compound, space group, system, theory, result
otavite (CdCO3), -, -, an optimally tuned hybrid (PBE-based), tuned fraction of short-range exact exchange 31.7 %; spread of the Wannier function used for tuning 2.31 Å²
triclinic Bi3Mo2SbO12, P1, "temperature: 900, doping: 19", r2SCAN's bands with HSE06's correction to the gap (with spin-orbit coupling), computed E_g with SOC (negative values indicate band overlap) 2.82 eV